Q: What does PBEsol give for InGa2Al3Sb6 [Pm, no. 6]?
A: The effective mass of electrons is 0.04 mₑ.

Q: What does PET-OMat-S (machine-learned potential) give for K2MgZnH6 [Fm-3m]?
A: The cell volume per atom is 12.2 Å³/atom.